DFT results

Compound	Space group	System	Functional	Remark	Result
Si dangling bond back-bonded to two O atoms and one Si atom near the SiO2/Si0.75Ge0.25(110) interface (Si0.75Ge0.25 strained to Si)	-	1.4 Å into the amorphous SiO2 from interface 1, total charge 0, reaction: Si-Cl + H2O → Si-OH + HCl	r2SCAN+rVV10	one path at one site in one model; not checked against measurements	initial state (IS) energy with the noninteracting neutral passivated defect and H2O gas molecule as the reference -0.47 eV; final-state energy minus the summed energies of the separate neutral passivated site and gas-phase H2O molecule -0.50 eV
amorphous Ga-Zn oxide (Ga:Zn = 1:5)	-	Ga atom (bonded to 4 O; 3.84 Å from the defect) at interstitial H (charge +1; as a hydroxyl; nearest metals Zn at 2.5 Å, Zn at 2.6 Å, Zn at 2.6 Å, Zn at 2.7 Å and Zn at 2.7 Å)	LAK on r2SCAN geometries	such values missed their lab check; a learned potential made the glass; includes a lasting rearrangement of the glass	⁷¹Ga quadrupolar coupling constant C_Q 13.1 MHz
reaction Al(C2H5)3* → Al(C2H5)2* + C2H5* on the Al termination of θ-CuAl2(001) precovered by hfac at 2.2 per nm²	-	1.83 nm² cell, hfac: hexafluoroacetylacetonate	harmonic transition-state theory on r2SCAN+rVV10//rev-vdW-DF2	the same calculation in rev-vdW-DF2 missed its lab check on clean surfaces' barriers; the barrier may be too high, as the path starts above the reactants' lowest state; the surface itself rearranges; counts from the reactant's rearranged layer; the top may be too high, as its layer is in a higher form than the reactant's; the search may have missed a lower arrangement of the layer; any barrier to entering the layer is left out; only an estimate, as no saddle converged; may be too fast, as any rise to the separated fragments isn't counted	log10 of the reactive uptake coefficient at 300 °C, excluding site blocking by the layer -4.1
surface reaction Si2H6(ads) → 2 SiH3(ads) on Si-terminated tetragonal MoSi2(112) with 5.6 I per nm² coadsorbed	-	lateral cell area: 1.24 nm²	rev-vdW-DF2	this method missed its lab check on clean surfaces' barriers; the barrier may be far too high, as the path may not begin at the reactant's lowest pose; the surface itself rearranges; the layer rearranges into a higher form than its reference, and a lower one may exist; the search may have missed a lower arrangement of the layer	apparent activation energy relative to the gas-phase reactant 1.37 eV; ΔΔE_TS (covered − clean, each vs. gas phase) 1.19 eV
hydroxylated h-La2O3(0001) with 10.0 OH nm⁻²	-	Cl atom (in Cl2HSi; bonded to Si; accepting an H bond from O; one of 2 alike) of reacted SiHCl3 (split into Cl2HSi (on O) and Cl (on La)), adsorption density 0.83 nm⁻²	PBEsol ΔSCF on r2SCAN+rVV10 geometries	its lab check passed, but had no case like this; one of several forms of this termination; the surface is metastable, as it has a lower form; other products may be lower; a little less sure, as it converged slowly	Cl 2p3/2 BE (vs. E_vac of the adsorbate-free surface, one-point calibration to experiment) 203.98 eV
RhAl	Pm-3m	vacancy-mediated migration of Pd, substitutional on the Al site, paired with V_Al	optB86b-vdW on r2SCAN geometries	the same calculation in r2SCAN missed its lab check; may not be converged with the cell's size; an upper bound	activation energy of diffusion at a fixed vacancy concentration 3.04 eV
cubic Sc2O3	Ia-3	Mg_Sc-Zr_Sc, charge 0, on the Sc site with 6 O at 2.12 Å and the Sc site with 6 O at 2.08 to 2.16 Å, atom: Zr with 6 O at 2.05 to 2.15 Å, part of the defect	HSE06 ΔSCF on r2SCAN geometries	such values missed their lab check, which had only other elements	Zr 3d core-level binding energy shift relative to substitutional Zr on the Sc site in charge state +1 -0.34 eV
otherwise clean AlAs(110)	-	reaction AsH2C(CH3)3(g) + CH3* → AsHC(CH3)3* + CH4(g) (exchange with a surface group; the molecule's H atom bonds to the surface group's C atom, and the rest of the molecule stays on the surface) at a surface Al atom, a neighbouring As bears H, 1.36 nm² cell	transition-state theory on ωB97M-V//r2SCAN+rVV10	not checked against measurements	log10 of the rate constant in s⁻¹ from the adsorbed state at 400 °C 2.5; log10 of the rate constant in s⁻¹ from the adsorbed state at 550 °C 4.3; log10 of the rate constant in s⁻¹ from the adsorbed state at 700 °C 5.6
amorphous HfO2/amorphous SiO2 heterostructure	-	Hf atom (bonded to 1 H at 1.83 Å and 6 O at 2.05 to 2.38 Å; bonded to the added H; 0.1 Å into the amorphous SiO2 from the interface) at interstitial H (charge -1; 1.8 Å into the amorphous SiO2 from the interface) in a stack	HSE06 ΔSCF	atoms' shifts narrowly missed their lab check; one small model of the interface; the frozen core made Hf's shifts 21% too large in test molecules	defect-induced shift in the Hf 4f binding energy of the same atom -0.96 eV
fluorinated monoclinic ZrO2(-111), with 18.0 F per nm²	-	ligand transfer F* + NbCl5 → Cl* + NbFCl4, which hands Cl to a top Zr atom (originally bonded to 5 F and 3 O), 1.33 nm² cell	transition-state theory on r2SCAN+rVV10	this method missed its lab check on barriers; a higher saddle may lie on the way; the products lie above the transition state; the starting site has a lower form; the surface is metastable, as it has a lower form	common logarithm of the reaction frequency per free site in s⁻¹ at 150 °C, gas supplied at 1 Torr 2.2; common logarithm of the reaction frequency per free site in s⁻¹ at 250 °C, gas supplied at 1 Torr 1.7; common logarithm of the reaction frequency per free site in s⁻¹ at 350 °C, gas supplied at 1 Torr 1.4; log10 of the rate constant (s⁻¹) from the adsorbed state at 150 °C 5.8; log10 of the rate constant (s⁻¹) from the adsorbed state at 250 °C 7.0; log10 of the rate constant (s⁻¹) from the adsorbed state at 350 °C 7.8
CuLaP2Se6 monolayer isostructural with monolayer CuInP2S6	-	relaxed from a polar start, dipole up	HSE06 on r2SCAN+rVV10 geometries	not checked against measurements; another form is lower than the polar one	perpendicular 2D polarization P⊥ (positive from bottom to top) 0.140 pC/m; step in the planar-averaged electrostatic potential, upper vacuum minus lower 0.016 V
first intermediate in the aqueous oxidation of the Si-H bond of SiF3-H by H2O2 with F⁻	-	3 further explicit waters, etchant at 1 mol/L, its parts already together, multistep oxidation; at this point: adduct	B3LYP-D4/C-PCM	-	Si–H_LG distance (LG: leaving group) 1.470 Å; new Si–O bond length 1.719 Å; ∠(new ligand–central atom–leaving group) 124 deg